Computed values

At the PBEsol level, a platinum atom occupying a nickel lattice site (site 1 of 2) in rhombohedral cesium cadmium nickel fluoride Cs<sub>4</sub>CdNi<sub>3</sub>F<sub>12</sub> (R-3m, No. 166) (1 of 6 replaced) (remark: doubtful: the cell isn't fully relaxed) shows a total spin magnetic moment of the cell of 12 μ_B and a largest atomic spin magnetic moment of 1.661 μ_B. According to rSCAN, the (1 0 0) surface of orthorhombic CsPO<sub>2</sub>H<sub>2</sub> (Pnma, No. 62) (12.7 Å thick film) has an ionization potential of 5.9 eV.